{"compound": "the gas-phase dissociative electron attachment e⁻ + Hf(NH2)4 → Hf(NH2)3⁻ + NH2", "method": "r2SCAN-D4//ωB97X-D3(BJ)", "remark": "not checked against measurements", "thermochemical threshold E_th(0 K) [eV]": 4.26}
{"compound": "gas-phase dissociative ionization e⁻ + n-C3F7OCH3 → n-C3F7 + OCH3⁺ (rearranged) + 2 e⁻", "system": "parent molecule: heptafluoropropyl methyl ether", "method": "r2SCAN-D4//ωB97X-D3(BJ)", "thermochemical threshold E_th(0 K) [eV]": 11.35}
{"compound": "e + SiH₃(NSi₂H₆) → H + SiH₂(NSi₂H₆)+ + 2e (dissociative ionization, gas phase)", "method": "ωB97M-V//ωB97X-D3(BJ)", "remark": "not checked against measurements", "thermochemical threshold E_th(0 K) [eV]": 10.40}
{"compound": "gas-phase dissociative electron attachment e⁻ + allyl → CH2CHCH + H⁻", "system": "parent molecule: allyl radical", "method": "r2SCAN-D4//ωB97X-D3(BJ)", "remark": "not checked against measurements", "thermochemical threshold E_th(0 K) [eV]": 3.80}
{"compound": "dissociative (e,2e) reaction of gas-phase OsCl₃ leading to neutral OsCl₂ and the Cl⁺ ion", "method": "ωB97M-V//ωB97X-D3(BJ)", "remark": "not checked against measurements", "thermochemical threshold E_th(0 K) [eV]": 15.93}
{"compound": "gas-phase dissociative ionization e⁻ + AlH2(iBu) → AlH(iBu) + H⁺ + 2 e⁻", "method": "r2SCAN-D4//ωB97X-D3(BJ)", "remark": "not checked against measurements", "thermochemical threshold E_th(0 K) [eV]": 17.01}
{"compound": "gas-phase dissociative ionization e⁻ + AlMe(iPr) → AlMe⁺ + iPr + 2 e⁻", "method": "B2GP-PLYP-D3(BJ)//ωB97X-D3(BJ)", "remark": "not checked against measurements", "thermochemical threshold E_th(0 K) [eV]": 9.09}
{"compound": "the gas-phase dissociative ionization e⁻ + MoO2Cl2 → MoOCl2 + O⁺ + 2 e⁻", "method": "CCSD(T)//ωB97X-D3(BJ)", "remark": "not checked against measurements; a large triples correction", "thermochemical threshold E_th(0 K) [eV]": 19.67}